First-principles data

Crystal, Space group, Functional, Modulus of rigidity [GPa], Modulus of elasticity [GPa]
AgRh2Ir3Sb4Te2Se6, No. 147, r2SCAN+rVV10, 68, 173
CuAlTe2, I-42d, r2SCAN+rVV10, 27, 70
CsCdInSb2, No. 156, r2SCAN+rVV10, 14.1, 36.4
Zn5OS4, No. 82, r2SCAN+rVV10, 37, 97
C10H17, No. 2, r2SCAN+rVV10, 17, 44
LiMg4Cu4Ge4, No. 111, r2SCAN+rVV10, 41, 105
RaSiO3, P-1, r2SCAN, 21, 58
Han purple (BaCuSi2O6), No. 139, r2SCAN+U, 31, 84
WSeS, No. 164, r2SCAN+D4, 30, 75
Th2Pt4InSn, P-3m1, r2SCAN, 46, 126
Be5Se4S, No. 115, r2SCAN+rVV10, 59, 144
Cs2SmReN4, No. 31, r2SCAN, 22, 57
K5Na2Sr2Te3, No. 164, r2SCAN+rVV10, 4, 9
HfZrCl8, Cc, r2SCAN+rVV10, 11, 27
TiTaO4, No. 65, r2SCAN, 96, 250
CsB3Se5, No. 19, r2SCAN+rVV10, 10, 23
Cd4AsP3, No. 4, r2SCAN+rVV10, 31, 82
Nb3Sb2Te5, No. 217, r2SCAN, 70, 170
Cs4Te3SeS2, No. 2, r2SCAN+rVV10, 8, 21
Er4Co3B16, No. 25, r2SCAN, 172, 402
Ta2WCN2, Amm2, r2SCAN, 197, 492
HgCd3Se4, P63mc, r2SCAN+rVV10, 14, 37
Po2Te3, No. 156, r2SCAN+rVV10, 16, 39
Li3BO, No. 166, r2SCAN, 40, 91